Crystal, Space group, Case, Functional, Remark, Result
C5H13Cl3N2Cd, P21, cell parameters taken from C5H13Cl3N2Zn, HLE17, -, hole mass (harmonic mean over directions) 3.914 m_e
Al3Ga2InSb6, R3, -, r2SCAN, -, volume 30.2 Å³ per atom
AlCoNbRu, F-43m, -, PBEsol, -, net magnetic moment 0.24 μB per atom
F3In2P3Sc2, C2, -1.5% uniaxial deformation along [010], PBEsol, -, volume 19.9 Å³ per atom
Al3Co2Fe3, R3m, at p = 6 GPa, BEEF-vdW, -, net magnetic moment 0.42 μB per atom
P4Se3, R-3m, -, rev-vdW-DF2, -, density of states within about 0.4 eV of the Fermi level 0.128 states/eV per atom
NiCu6Ge, P-6m2, on the lattice of PdCu6Ge, r2SCAN, -, density of states within about 0.2 eV of the Fermi level 0.359 states/eV per atom
AsCuK2PRb3, R-3m, "R-3m chemical order, 0% hetero-pairs", r²SCAN+D4+SOC, doubtful: it includes the strain energy of another functional's geometry, formation energy -0.38 eV per atom